Task: estimate the DFT-PBEsol result for GeSnS2Te2 (space group No. 164) (remark: doubtful).
Answer: DOS near E_F (about ±0.2 eV) 0.542 states/eV per atom